Calculated properties

We ran r2SCAN+U on Fe10Ni6O21 in P-3, no. 147 and found that its theoretical least direct gap is 2.18 eV. When Cs2SrTe2 in Ibam is calculated with DFT-HSE06, the theoretical least direct gap is 3.10 eV. When Mg4CaTe5 in I-4, no. 82 is calculated with DFT-HSE06, the theoretical least direct gap is 3.42 eV and the theoretical band gap with spin-orbit coupling is 3.15 eV. We ran DFT-HSE06 on BaYO4B in Amm2, no. 38 and found that its theoretical least direct gap is 5.43 eV and its density is 4.92 g/cm³. We ran r2SCAN+U on Cu3B2O6 in C2/m, no. 12 and found that its theoretical least direct gap is 2.06 eV. Experiment gives Cu3B2O6 (P-1) a band gap of 2.16 eV. When BiTeS4 in P1, no. 1 is calculated with r2SCAN+rVV10, the theoretical least direct gap is 0.49 eV. We ran DFT-r2SCAN on TiZn2Sr2N4 in P21, no. 4 and found that its theoretical least direct gap is 2.36 eV. When Sc2Se3O9 in P63/m, no. 176 is calculated with DFT-HSE06, the theoretical least direct gap is 5.91 eV. When AgNi3Fe2O10B2 in P2/m, no. 10 is calculated with r2SCAN+U, the theoretical least direct gap is 0.79 eV. We ran DFT-HSE06 on ReBa2O4 in I4/mmm, no. 139 and found that its theoretical least direct gap is 2.67 eV, its density is 8.04 g/cm³ and its energy above competing phases is -24 meV/atom. When SnSc2O5 in P-1, no. 2 is calculated with r2SCAN+rVV10, the theoretical least direct gap is 3.64 eV. We ran r2SCANh on ordered FrNdMg0.5Cd0.5Po3 in Amm2, no. 38 (remark: 4f levels left out) and found that its theoretical least direct gap is 2.03 eV and its theoretical band gap with spin-orbit coupling is 1.33 eV. When ZrCo3O5 in P63mc, no. 186 is calculated with r2SCAN+U, the theoretical least direct gap is 2.16 eV. When VCa4O5 in R-3m, no. 166 is calculated with DFT-HSE06, the theoretical least direct gap is 2.91 eV. When Ag3HSe2O8 in Cc, no. 9 is calculated with DFT-HSE06, the theoretical least direct gap is 2.88 eV. When Ba2K2OTe2 in I4/mmm, no. 139 is calculated with DFT-HSE06, the theoretical least direct gap is 3.30 eV and the theoretical band gap with spin-orbit coupling is 2.95 eV.